Simulation summary

bare monoclinic HfO2(001), F atom (bonded to 2 Hf of the surface) of reacted SiF4 (split into F3Si (on Hf and O) and F (on Hf)), coverage 0.95 per nm² / r2SCAN ΔSCF on r2SCAN+rVV10 geometries (remark: its lab check passed, but had no case like this; the surface is metastable, as it has a lower form; other products may be lower) / core-level F 1s binding energy (from the vacuum level of the adsorbate-free surface, calibrated to one measured line): 690.60 eV